Task: estimate the DFT-r2SCAN result for polar orthorhombic (Pca21) Hf0.5Zr0.5O2 with Sc on 6.25% of the cation sites and compensating vacancies on 1.56% of the O sites ((111) film at +3% biaxial strain, one quasi-random Hf15Zr15Sc2O63 cell, uniform polarization reversal with the polar and spacer layers swapping roles) (remark: not checked against measurements).
Answer: relative energy of the reversed state (initial state = 0, dopants not redistributed) -1.7 meV per formula unit and ½ΔP on switching, c-axis component 36.2 μC/cm2

Q: What does DFT-r2SCAN give for ZrO2:Ni (Pca2₁, 9.38% cation-site substitution, 4.69% of O sites vacant for charge balance) (unstressed, one Zr29Ni3O61 SQS, uniform polarization inversion, polar → tetragonal → reversed polar) (remark: not checked against measurements)?
A: The relative energy of the reversed state (initial state = 0, dopants not redistributed) is 12.8 meV per formula unit and the ½ΔP on switching, c-axis component is 38.6 μC/cm2.

Q: What does DFT-PBEsol give for polar orthorhombic (Pca21) Hf0.5Zr0.5O2 with Gd on 3.12% of the cation sites and Ta on 3.12% of the cation sites (stress-free, one quasi-random Hf15Zr15GdTaO64 cell, uniform polarization reversal with the polar and spacer layers swapping roles) (remark: not checked against measurements)?
A: The relative energy of the reversed state (initial state = 0, dopants not redistributed) is -0.2 meV per formula unit and the ½ΔP on switching, c-axis component is 54.0 μC/cm2.

Task: estimate the r²SCAN+rVV10 result for Y/Mo co-substituted Pca2₁ ZrO2 (Y on 12.5% of cation sites, Mo on 6.25% of cation sites) (unstressed, one Zr26Y4Mo2O64 SQS, uniform polarization inversion, polar → tetragonal → reversed polar) (remark: not checked against measurements).
Answer: relative energy of the reversed state (initial state = 0, dopants not redistributed) 0.7 meV per formula unit and ½ΔP on switching, c-axis component 45.1 μC/cm2

Task: estimate the DFT (LDA) result for polar orthorhombic (Pca21) HfO2 with Ce on 3.12% of the cation sites (σ = 0, one Hf31CeO64 SQS supercell, coherent polarization reversal with polar/spacer layer exchange) (remark: not checked against measurements).
Answer: relative energy of the reversed state (initial state = 0, dopants not redistributed) -0.1 meV per formula unit and ½ΔP on switching, c-axis component 55.5 μC/cm2

Task: estimate the r²SCAN+rVV10 result for polar orthorhombic (Pca21) HfO2 with Ce on 6.25% of the cation sites (biaxially strained (+2%) (111) film, single Hf30Ce2O64 SQS, coherent polarization reversal by exchange of the polar and nonpolar spacer layers) (remark: not checked against measurements).
Answer: relative energy of the reversed state (initial state = 0, dopants not redistributed) 0.0 meV per formula unit, ½ΔP on switching, c-axis component 46.7 μC/cm2 and out-of-plane spontaneous polarization 26.6 μC/cm2

Q: What does DFT-PBEsol give for o-HfO2 (Pca2₁, polar) with 1.56% of O sites vacant and uncompensated ((111) film at +2% biaxial strain, Hf32O63 cell, uniform polarization reversal with the polar and spacer layers swapping roles) (remark: not checked against measurements)?
A: The relative energy of the reversed state (initial state = 0, dopants not redistributed) is 8.3 meV per formula unit and the ½ΔP on switching, c-axis component is 49.8 μC/cm2.

Q: What does DFT (LDA) give for ZrO2:Sr (Pca2₁, 3.12% cation-site substitution, 1.56% of O sites vacant for charge balance) (biaxially strained (+1%) (001) film, single Zr31SrO63 SQS, coherent polarization reversal by exchange of the polar and nonpolar spacer layers) (remark: not checked against measurements)?
A: The relative energy of the reversed state (initial state = 0, dopants not redistributed) is 19.3 meV per formula unit and the ½ΔP on switching, c-axis component is 48.8 μC/cm2.

Q: What does DFT-r2SCAN give for o-Hf0.75Zr0.25O2 (Pca2₁, polar) with 3.12% of O sites vacant and uncompensated (σ = 0, one Hf24Zr8O62 SQS supercell, coherent polarization reversal with polar/spacer layer exchange) (remark: not checked against measurements; an electronic state is unsure)?
A: The relative energy of the reversed state (initial state = 0, dopants not redistributed) is 16.4 meV per formula unit and the ½ΔP on switching, c-axis component is 52.4 μC/cm2.

Task: estimate the DFT (LDA) result for polar orthorhombic (Pca21) Hf0.5Zr0.5O2 with Ge on 6.25% of the cation sites (biaxially strained (+2%) (001) film, single Hf15Zr15Ge2O64 SQS, coherent polarization reversal by exchange of the polar and nonpolar spacer layers) (remark: not checked against measurements).
Answer: relative energy of the reversed state (initial state = 0, dopants not redistributed) -0.3 meV per formula unit and ½ΔP on switching, c-axis component 41.1 μC/cm2

Task: estimate the DFT-r2SCAN result for HfO2:La (Pca2₁, 6.25% cation-site substitution, 1.56% of O sites vacant for charge balance) (σ = 0, one Hf30La2O63 SQS supercell, coherent polarization reversal with polar/spacer layer exchange) (remark: not checked against measurements).
Answer: relative energy of the reversed state (initial state = 0, dopants not redistributed) 28.2 meV per formula unit and ½ΔP on switching, c-axis component 44.5 μC/cm2

Task: estimate the DFT-r2SCAN result for polar orthorhombic (Pca21) HfO2 with Zr on 25% of the cation sites (σ = 0, one Hf24Zr8O64 SQS supercell, coherent polarization reversal with polar/spacer layer exchange) (remark: not checked against measurements).
Answer: relative energy of the reversed state (initial state = 0, dopants not redistributed) 0.1 meV per formula unit and ½ΔP on switching, c-axis component 52.1 μC/cm2

Q: What does DFT-r2SCAN give for HfO2:Nd (Pca2₁, 6.25% cation-site substitution, 1.56% of O sites vacant for charge balance) (σ = 0, one Hf30Nd2O63 SQS supercell, coherent polarization reversal with polar/spacer layer exchange) (remark: not checked against measurements)?
A: The relative energy of the reversed state (initial state = 0, dopants not redistributed) is 22.9 meV per formula unit and the ½ΔP on switching, c-axis component is 45.8 μC/cm2.

Q: What does r²SCAN+rVV10 give for ZrO2:Sc (Pca2₁, 6.25% cation-site substitution, 1.56% of O sites vacant for charge balance) ((111) epitaxial film, biaxial strain of -2%, alloy modelled by one Zr30Sc2O63 SQS, spatially uniform switching via a tetragonal structure) (remark: not checked against measurements)?
A: The relative energy of the reversed state (initial state = 0, dopants not redistributed) is 0.8 meV per formula unit, the ½ΔP on switching, c-axis component is 52.7 μC/cm2 and the out-of-plane spontaneous polarization is 31.4 μC/cm2.

Task: estimate the r²SCAN+rVV10 result for HfO2 in the polar orthorhombic Pca2_1 structure with Al replacing 3.12% and Sc replacing 3.12% of the cations, charge-balanced by vacancies on 1.56% of the O sites (σ = 0, one Hf30AlScO63 SQS supercell, coherent polarization reversal with polar/spacer layer exchange) (remark: not checked against measurements).
Answer: relative energy of the reversed state (initial state = 0, dopants not redistributed) 13.4 meV per formula unit and ½ΔP on switching, c-axis component 50.2 μC/cm2

Q: What does DFT-PBEsol give for polar orthorhombic (Pca21) Hf0.5Zr0.5O2 with Ce on 3.12% of the cation sites (stress-free, one quasi-random Zr16Hf15CeO64 cell, uniform polarization reversal with the polar and spacer layers swapping roles) (remark: not checked against measurements)?
A: The relative energy of the reversed state (initial state = 0, dopants not redistributed) is -0.4 meV per formula unit and the ½ΔP on switching, c-axis component is 53.1 μC/cm2.

Task: estimate the r²SCAN+rVV10 result for HfO2 in the polar orthorhombic Pca2_1 structure with La replacing 12.5% and Ti replacing 6.25% of the cations, charge-balanced by vacancies on 3.12% of the O sites (σ = 0, one Hf26La4Ti2O62 SQS supercell, coherent polarization reversal with polar/spacer layer exchange) (remark: not checked against measurements; the polar phase is strongly distorted).
Answer: relative energy of the reversed state (initial state = 0, dopants not redistributed) 19.2 meV per formula unit and ½ΔP on switching, c-axis component 36.8 μC/cm2

Q: What does r²SCAN+rVV10 give for the polar Pca2₁ phase of HfO2 with 12.5 cat.% Al and compensating vacancies on 3.12% of O sites, the Al filling adjacent cation planes perpendicular to b in turn (polarization flipped uniformly in a stress-free Hf28Al4O62 cell, polar layers and nonpolar spacers trading roles) (remark: not checked against measurements; includes an atom's hop to another site)?
A: The relative energy of the reversed state (initial state = 0, dopants not redistributed) is -0.1 meV per formula unit and the ½ΔP on switching, c-axis component is 52.5 μC/cm2.

Task: estimate the DFT-PBEsol result for HfO2:Er (Pca2₁, 6.25% cation-site substitution, 1.56% of O sites vacant for charge balance) (σ = 0, one Hf30Er2O63 SQS supercell, coherent polarization reversal with polar/spacer layer exchange) (remark: not checked against measurements).
Answer: relative energy of the reversed state (initial state = 0, dopants not redistributed) 15.7 meV per formula unit and ½ΔP on switching, c-axis component 49.5 μC/cm2

Q: What does DFT-r2SCAN give for polar orthorhombic (Pca21) ZrO2 with Ce on 6.25% of the cation sites ((111) film at +3% biaxial strain, one quasi-random Zr30Ce2O64 cell, uniform polarization reversal through the tetragonal structure) (remark: not checked against measurements; the tetragonal structure is distorted)?
A: The relative energy of the reversed state (initial state = 0, dopants not redistributed) is -5.6 meV per formula unit and the ½ΔP on switching, c-axis component is 34.9 μC/cm2.

Q: What does DFT (LDA) give for polar orthorhombic (Pca21) HfO2 with La on 6.25% of the cation sites and W on 3.12% of the cation sites (stress-free, one quasi-random Hf29La2WO64 cell, uniform polarization reversal with the polar and spacer layers swapping roles) (remark: not checked against measurements)?
A: The relative energy of the reversed state (initial state = 0, dopants not redistributed) is 2.0 meV per formula unit and the ½ΔP on switching, c-axis component is 54.8 μC/cm2.

Q: What does DFT (LDA) give for La/Ta co-substituted Pca2₁ ZrO2 (La on 12.5% of cation sites, Ta on 12.5% of cation sites) (σ = 0, one Zr24La4Ta4O64 SQS supercell, coherent polarization reversal with polar/spacer layer exchange) (remark: not checked against measurements; the polar phase is strongly distorted)?
A: The relative energy of the reversed state (initial state = 0, dopants not redistributed) is -8.9 meV per formula unit and the ½ΔP on switching, c-axis component is 48.3 μC/cm2.

Q: What does DFT (LDA) give for polar orthorhombic (Pca21) Hf0.5Zr0.5O2 with Ce on 12.5% of the cation sites (σ = 0, one Hf14Zr14Ce4O64 SQS supercell, coherent polarization reversal with polar/spacer layer exchange) (remark: not checked against measurements)?
A: The relative energy of the reversed state (initial state = 0, dopants not redistributed) is 5.1 meV per formula unit and the ½ΔP on switching, c-axis component is 49.9 μC/cm2.

Task: estimate the DFT-r2SCAN result for Al/F co-substituted polar orthorhombic Hf0.5Zr0.5O2, Al at 3.12% of the cation sublattice and F at 1.56% of the anion sublattice (σ = 0, one Zr16Hf15AlO63F SQS supercell, coherent polarization reversal with polar/spacer layer exchange) (remark: not checked against measurements).
Answer: relative energy of the reversed state (initial state = 0, dopants not redistributed) 14.5 meV per formula unit and ½ΔP on switching, c-axis component 47.4 μC/cm2